Computed values

Task: estimate the rev-vdW-DF2 result for a sheet of trigonal Si₃H (space group P3̄m1) (2-layer).
Answer: harmonic average of the effective mass of holes over crystal directions 0.219 m_e

Task: estimate the optB88-vdW result for the (001) surface of orthorhombic CaCl2 (space group Pnnm) (4.1 Å film).
Answer: CBM depth below vacuum 2.19 eV